OFR2 run on Mn3Si (space group Pm-3n), at 2 GPa finished: density of states N(E) averaged over approximately EF ± 0.2 eV = 1.269 states/eV per atom, spin polarization around the Fermi energy = 44.36 %, maximum local spin moment = 0.762 μB; vs measured: Mn3Si (DO3, Fm-3m) at ambient pressure: ordered moment 1.72 μB (for Mn, B site)
r²SCAN run on MgPdAu6 (space group I4/mmm), -2.4% biaxial strain in the (001) plane finished: density of states N(E) averaged over approximately EF ± 0.2 eV = 0.269 states/eV per atom, average in-plane stress (tensile positive) = -2.846 GPa
v2-sregTM run on Pd3S5Se (space group R3, rhombohedral), +2% biaxial strain in the (0001) plane finished: density of states N(E) averaged over approximately EF ± 0.2 eV = 0.325 states/eV per atom
PBEsol run on CFeLaN (space group P4/nmm, tetragonal), at 20 GPa finished: density of states N(E) averaged over approximately EF ± 0.2 eV = 0.388 states/eV per atom
SCAN run on HgPb4Se4Te (space group I4mm, tetragonal) finished: density of states N(E) averaged over approximately EF ± 0.2 eV = 0.081 states/eV per atom
HSE06 run on Si8W (space group I4/mmm, tetragonal), on the lattice of WAl8 finished: density of states N(E) averaged over approximately EF ± 0.2 eV = 0.311 states/eV per atom
r²SCAN run on Sr2IrPtO6 (space group P-3m1) finished: density of states N(E) averaged over approximately EF ± 0.2 eV = 0.763 states/eV per atom
PBEsol run on C3SiTa3V (space group R3m, rhombohedral) finished: density of states N(E) averaged over approximately EF ± 0.2 eV = 0.521 states/eV per atom